Simulation summary

At the r²SCAN level, Co2HfIr2TiZn2 (P-4m2) shows a ΔHf of -0.54 eV/atom. According to r2SCAN+rVV10, Sr2U3S8 (C2/m) has a ΔHf of -1.95 eV/atom. According to r²SCAN, NpO5SrZn (C2/c) has a ΔHf of -2.81 eV/atom. At the r2SCAN+rVV10 level, C14H16S4 (P-1) shows a ΔHf of 0.01 eV/atom. At the r²SCAN level, CaPd2Sn2 (C2/m) shows a ΔHf of -0.69 eV/atom. According to r²SCAN, Na2Cu3(SeO3)4·4H2O (P21/c) has a ΔHf of -1.04 eV/atom. According to r2SCAN+rVV10, Br6Cu2Li3 (R-3m) has a ΔHf of -1.09 eV/atom. At the r²SCAN level, Al3CuFe2 (P4/mmm) shows a ΔHf of -0.21 eV/atom.